Computed values

* Zr3S2Te4 (space group P3m1): r2SCAN+rVV10 bulk modulus K 30 GPa
* Ba10CdMg (space group I4/mmm, no. 139): DFT-PBEsol bulk modulus K 10 GPa